Calculated properties

## Sn(SeO4)2 (P-3, no. 147), (0001) surface
band alignment in G0W0 (on r2SCAN's bands) results
ionisation energy by G0W0: 11.18 eV
electron affinity by G0W0: 6.08 eV

## FrLiAl4Sb2Te4 (I-4m2, no. 119), (001) surface
band alignment in G0W0 (on r2SCAN's bands) results
ionisation energy by G0W0: 2.62 eV
electron affinity by G0W0 at the most stable face: 0.38 eV